compound, symmetry, method, "dimensionless figure of merit at 900 K, optimised over electron concentration, with the phonon thermal conductivity scaled from 300 K"
Cs2SiSe3, "C2/m, No. 12", "derived from AMSET without the carriers' screening of phonons (r2SCAN's bands fitted to HSE06's, with spin-orbit coupling), and from the phonons' Boltzmann equation (r2SCAN+rVV10)", 0.274
Rb2HgSnTe4, I-42m, "derived from AMSET without the carriers' screening of phonons (r2SCAN's bands fitted to HSE06's, with spin-orbit coupling), and from the phonons' Boltzmann equation (r2SCAN+rVV10)", 0.972
ordered MgSe0.2S0.8, "I4/mmm, No. 139", "derived from AMSET without the carriers' screening of phonons (r2SCAN's bands fitted to HSE06's, with spin-orbit coupling), and from the phonons' Boltzmann equation (r2SCAN)", 0.237
Lu2MoO6, "C2/c, No. 15", "derived from AMSET without the carriers' screening of phonons (r2SCAN's bands fitted to HSE06's, with spin-orbit coupling), and from the phonons' Boltzmann equation (r2SCAN)", 0.0207